formula & symmetry & method & net magnetic moment μ [μ_B/atom] \\
\hline
lithium beryllium bromide LiBeBr$_3$ & C2/c, no. 15 & r2SCAN+rVV10 & 0.0 \\
Yb-Ag compound YbAg$_5$ & P6/mmm, no. 191 & DFT-r2SCAN & 0.0 \\
Zn2SiSe4 & I-4 & DFT-r2SCAN & 0.0 \\
Na3RhSi & P4/nmm & DFT-r2SCAN & 0.0 \\
lithium niobium selenide LiNb$_2$Se$_4$ & P$\bar{3}$m1, no. 164 & r2SCAN+D4 & 0.0 \\
O$_4$SbTl$_3$ & P6$_3$, no. 173 & DFT-r2SCAN & 0.0 \\
As$_3$Cu$_2$P & Pc, no. 7 & DFT-r2SCAN & 0.0 \\
beta-SnF2 & P212121 & optB86b-vdW & 0.0 \\
magnesium beryllium chloride Mg$_2$BeCl$_6$ & C2, no. 5 & r2SCAN+rVV10 & 0.0 \\
BaO$_6$Sr$_2$Te & P2$_1$/c, no. 14 & DFT-r2SCAN & 0.0 \\
K2ZnTiSe4 & C222 & r2SCAN+rVV10 & 0.0 \\
α-magnesium orthosilicate & - & DFT-HSE06 & 0.0 \\